Within r²SCAN, La_i in amorphous Si₃N₄ (ensemble mean over amorphous models, lowest-energy site in each) (remark: not checked against measurements; a learned potential made the glass; the guest binds to a flaw of the glass in some cells; charge or spin leaves the guest in some cells) is found to have a transition level ε(1+/0) measured from the VBM of 2.54 eV.

Within RPBE//r²SCAN+rVV10, the reaction Ge2H6(g) + H* → GeH3* + GeH4(g) (exchange with a surface group; the molecule's Ge atom gives one of its own H atoms to the leaving group, and takes the surface's) at a surface Si atom that is rebonded to a step on stepped H-covered Si(001)-(2×1) with SB steps of the rebonded type (4.73 nm² slab cell) (remark: not checked against measurements; the saddle covers only part of the step) is found to have a surface reaction barrier from the adsorbed reactant, E_act of 1.40 eV, a transition-state energy relative to the separated reactants of 1.66 eV, a reverse activation barrier measured from the adsorbed final state of 1.49 eV and an energetic span δE, max(E_j − E_i) with state j after state i, desorption included of 1.66 eV.

the gas-phase reaction Al(CH3CH(CH2)CH3)2I → Al(CH3CH(CH2)CH3)2 + I was studied in a collision-limit estimate on r²SCAN-D4//PBE0-D3(BJ) with Lindemann falloff (remark: not checked against measurements), where its log k upper limit (base 10, k in s⁻¹) at 300 °C and 100 Pa N₂ equals -15.8.

The reaction RuO4 → RuO3* + O* at a full inhibitor layer of pivalic acid (bound by tBuCOOH → C5H9O2* + ½ H2; 3.4 per nm²) on clean (111) facet of Cu (in-plane cell area 1.48 nm², pressure of the gas 10 Pa) was studied in transition-state theory on optB88-vdW//r²SCAN+rVV10 (remark: not checked against measurements; from a constrained structure, not a true saddle; the inhibitors move aside, over an unknown barrier; with estimated vibrations), where its activation energy for reaction out of the adsorbed state from the Arrhenius equation at 250 °C equals 0.92 eV, its base-10 logarithm of the unimolecular rate constant from the adsorbed state in s⁻¹ at 250 °C equals 4.3, its log10(k_−1/s⁻¹) for the reverse step at 250 °C equals 9.5 and its log10 of forward reaction events per site per second at 250 °C, disregarding the reverse reaction equals 4.0.

Within RPBE//rev-vdW-DF2, the reaction Sc(Me-amd)Cp2* → Sc(cyclo[CCHCHCHCH])(Me-amd)(Cp)* + H* on Al/Sc-terminated Al3Sc(111) (Me-amd: N,N'-dimethylacetamidinate) (remark: a lower path, on which other bonds change too, may exist) is found to have an E_TS − E(gas-phase reactant) of 1.52 eV.

Within DD-PBE0 on HSE06 geometries, a F interstitial adjacent to an As substitutional on Si in α-quartz SiO₂ (charge +1, spin 1/2, about C1 symmetry, nucleus: As with 4 O at 1.68 to 1.69 Å, part of the defect, 2.35 Å from the atom with the most spin) (remark: the isotropic part lacks core polarization) is found to have a ⁷⁵As isotropic hyperfine coupling constant a_iso of -11.9 MHz and an axial component T of the As-75 hyperfine tensor (A∥ = a_iso + 2T) of -1.09 MHz.

Within harmonic transition-state theory on RPBE//rev-vdW-DF2, the reaction CH3NC(CH3)NCH2* → CH3NC(CH3)NCH* + H* on Ru(0001) is found to have a log10 of the rate constant of the forward reaction in s⁻¹ at 200 °C of 8.9, a log10 of the rate constant of the forward reaction in s⁻¹ at 300 °C of 9.7, a log10 of the rate constant of the forward reaction in s⁻¹ at 400 °C of 10.2, a log10 of the reverse rate constant in s⁻¹ at 300 °C, per site at unit coverages of 7.4 and a log10 of the reaction probability per gas-surface collision at 300 °C of 0.0.

C₂H₄(g) + e⁻ → CH₂⁻(g) + CH₂(g) (parent molecule: ethylene) was studied in B2GP-PLYP-D3(BJ)//ωB97X-D3(BJ) (remark: not checked against measurements), where its thermochemical onset at 0 K equals 6.77 eV.